Computed values

crystal; symmetry; case; functional; result
2H-aluminium nitride; -; Li–Zn defect pair (Li_Al–Zn_Al), charge 0, spin 3/2, about Cs symmetry, nucleus: N with 3 Al at 1.89 to 1.92 Å and 1 Li at 2.13 Å, with the most spin, mean of 2 alike; DD-PBE0 on HSE06 geometries; "isotropic ¹⁴N hyperfine coupling a 6.19 MHz; axial ¹⁴N hyperfine coupling b (A∥ = a + 2b) 11.5 MHz; quadrupole coupling eQVzz/h of ¹⁴N 5.57 MHz; net spin on the atom (in its Voronoi cell) 0.738 electrons"
wurtzite gallium mononitride; P63mc; Li–O defect pair (Li_Ga–O_N), charge 0, spin 1/2, about Cs symmetry, nucleus: N with 4 Ga at 1.95 Å, 3.0 Å from the atom with the most spin; HSE06; "isotropic ¹⁴N hyperfine coupling a 3.76 MHz; axial ¹⁴N hyperfine coupling b (A∥ = a + 2b) 2.61 MHz; quadrupole coupling eQVzz/h of ¹⁴N 0.33 MHz; field-gradient asymmetry η 0.26; net spin on the atom (in its Voronoi cell) 0.045 electrons; net s spin on the atom (in its PAW sphere) 0.002 electrons"